Computed values

ordered In<sub>0.2</sub>Al<sub>0.8</sub>As<sub>0.8</sub>Sb<sub>0.2</sub> [Imm2], (010) facet, slab thickness = 6.2 Å | MACE-MPA-0 (machine-learned potential) | surface energy per unit area 0.6 J m-2
NiCoHfSi<sub>2</sub> [I-4m2], (100) facet, slab thickness = 5.5 Å | PBE+rVV10L (remark: doubtful: it includes the strain energy of another functional's geometry) | surface energy per unit area 2.6 J m-2
fcc calcium [Fm-3m], (110) facet, slab thickness = 13.5 Å | MEAM (force field) | surface energy per unit area 0.5 J m-2
W2MoSi6 [C2/m], (100) surface, 3.9 Å film | PBEsol (remark: doubtful: it includes the strain energy of another functional's geometry) | surface energy per unit area 2.8 J m-2
Ga<sub>3</sub>AsSb<sub>2</sub> [P3m1], (11-20) facet, slab thickness = 8.5 Å | PBEsol | surface energy per unit area 0.5 J m-2
VNbS4 [Cmmm], (100) surface, 12.3 Å film | SevenNet-0 (machine-learned potential) | surface energy per unit area 0.2 J m-2
AgTi [P4/nmm], (100) facet, slab thickness = 7.1 Å | r2SCAN | surface energy per unit area 1.8 J m-2
NiRuMo [C2/m], (100) facet, slab thickness = 9.3 Å | PBEsol | surface energy per unit area 2.7 J m-2
fluorite-type Ga<sub>2</sub>Pt, (110) facet, slab thickness = 8.4 Å | PET-MAD-S 1.6 (machine-learned potential) | surface energy per unit area 1.1 J m-2
CrB-type vanadium monoboride, (001) facet, slab thickness = 5.9 Å | PBE | surface energy per unit area 3.9 J m-2
Na2MgCl4 [Pbam], (100) surface, 17.2 Å film | PET-MAD-S 1.6 (machine-learned potential) | surface energy per unit area 0.4 J m-2
NbAlN<sub>2</sub> [R-3m], (11-20) facet, slab thickness = 5.7 Å | MACE-MPA-0 (machine-learned potential) | surface energy per unit area 2.0 J m-2
ThCoSi3 [I4mm], (100) surface, 8.3 Å film | r2SCAN | surface energy per unit area 1.4 J m-2
alpha-BiLi, (110) facet, slab thickness = 9.4 Å | r2SCAN+D3(BJ) (remark: doubtful: it includes the strain energy of another functional's geometry) | surface energy per unit area 0.6 J m-2
NiSi<sub>2</sub> (nickel disilicide) [Fm-3m], (111) facet, slab thickness = 6.2 Å | LDA (remark: doubtful: it includes the strain energy of another functional's geometry) | surface energy per unit area 1.3 J m-2
ordered Hf<sub>0.5</sub>Zr<sub>0.5</sub>O<sub>2</sub> [Cmmm], (010) facet, slab thickness = 10.4 Å | MACE-MPA-0+D3(BJ) (machine-learned potential) | surface energy per unit area 1.2 J m-2
NaCl-type tin selenide, (110) facet, slab thickness = 8.4 Å | rev-vdW-DF2 | surface energy per unit area 0.4 J m-2
rock-salt NbC [Fm-3m], (001) surface, 8.9 Å film | MEAM (force field) | surface energy per unit area 2.5 J m-2; vs experiment: NbC (Fm-3m): mean surface energy = 2.35 J/m²
HfZr [P-6m2], (11-20) surface, 12.9 Å film | r2SCAN+rVV10 (remark: doubtful: it includes the strain energy of another functional's geometry) | surface energy per unit area 2.1 J m-2
AlZr<sub>3</sub> [Pm-3m], (111) facet, slab thickness = 7.6 Å | MACE-MPA-0 (machine-learned potential) | surface energy per unit area 1.5 J m-2
MnMo [Cmmm], (010) facet, slab thickness = 12.7 Å | MACE-MPA-0 (machine-learned potential) | surface energy per unit area 2.6 J m-2
Mg4ZnO5 [C2/m], (100) surface, 8.6 Å film | WC (remark: doubtful: it includes the strain energy of another functional's geometry) | surface energy per unit area 3.5 J m-2
Ga<sub>2</sub>InAsSb<sub>2</sub> [P3m1], (11-20) facet, slab thickness = 8.8 Å | MACE-MPA-0 (machine-learned potential) | surface energy per unit area 0.4 J m-2
Li<sub>5</sub>NCl<sub>2</sub> [R-3m], (11-20) facet, slab thickness = 3.6 Å | PBEsol | surface energy per unit area 0.4 J m-2